| Formula | Symmetry | Method | Permittivity at 633 nm (ε1) | Permittivity at 633 nm (ε2) |
|---|---|---|---|---|
| cubic Pb<sub>3</sub>Ca | Pm-3m | r2SCAN meta-GGA | -27 | 14 |
| triclinic RuRhTe<sub>6</sub> | P-1 | r2SCAN+rVV10 | 9.5 | 24 |
| ThGa | Pnma | r2SCAN meta-GGA | -0.51 | 28 |
| rhombohedral PtRu<sub>3</sub>Y<sub>2</sub> | R-3m | r2SCAN meta-GGA | -12 | 35 |
| monoclinic ZrY<sub>5</sub>N<sub>6</sub> | C2/m | r2SCAN meta-GGA | 4.0 | 0.28 |
| orthorhombic Au<sub>2</sub>Mg<sub>3</sub>Y | Pmc2<sub>1</sub> | r2SCAN meta-GGA | -12 | 18 |
| tetragonal GaAu<sub>6</sub>Ca | P4/mmm | r2SCAN meta-GGA | -14 | 13 |
| tetragonal SnMgTh | I4/mmm | r2SCAN meta-GGA | 5.8 | 22 |
| rhombohedral AlGa<sub>3</sub>PtNi<sub>3</sub> | R3 | r2SCAN meta-GGA | 6.2 | 21 |
| tetragonal CuPtSr<sub>2</sub>N | P4/mmm | r2SCAN meta-GGA | 12 | 11 |
| orthorhombic Ga<sub>4</sub>Pt<sub>2</sub>MgSr | Amm2 | r2SCAN meta-GGA | -8.0 | 19 |
| monoclinic Bi<sub>3</sub>Au | P2<sub>1</sub>/m | r2SCAN+rVV10 | -22 | 32 |
| tetragonal NiPaBN | P4/nmm | r2SCAN meta-GGA | 2.6 | 17 |
| cubic InNi<sub>4</sub>Sr | F-43m | r2SCAN meta-GGA | -12 | 14 |
| cubic AgPt<sub>6</sub>Sb | Fm-3m | r2SCAN meta-GGA | -1.3 | 26 |
| orthorhombic RhSc<sub>4</sub>Ge<sub>8</sub> | Pmm2 | r2SCAN meta-GGA | 1.2 | 21 |